Computed values

compound & space group & system & functional & ionization energy [eV] \\
\hline
MgHf2O5 & Cmcm & (001) surface, 5.2 Å film & PBEsol & 5.48 \\